First-principles data

Sr2NiRhGe2 [Ibam] was studied in r²SCAN+rVV10, where its lightness (L*) equals 73, its color coordinate a* equals 7, its yellowness (b*) equals 13 and its C* value in CIELAB color space equals 14.

Within DFT (r2SCAN), Al$_6$CaZn$_2$ [P4/mmm] is found to have a lightness (L*) of 90, a color coordinate a* of 1, a yellowness (b*) of -1 and a C* value in CIELAB color space of 1.